DFT results

According to HSE06 on r2SCAN+rVV10 geometries, zinc blende GaN doped with 4.17% Dy on the cation sites (relaxed lattice parameters and positions (zero stress), one Ga$_{46}$Dy$_2$N$_{48}$ SQS, no configurational averaging) (remark: this method missed its lab check; 4f levels left out) has a computed bandgap (counting any defect levels) of 3.08 eV.